DFT results

r2SCAN+rVV10 gives CHF3 adsorbed on α-cristobalite SiO2(101) with 2.4 × 10¹⁴ OSiMe3 and 2.4 × 10¹⁴ OH per cm² (coverage 0.61 per nm², intact) (remark: not checked against measurements; one of several forms of this termination) an adsorption energy E_ads (negative = exothermic) of -0.41 eV.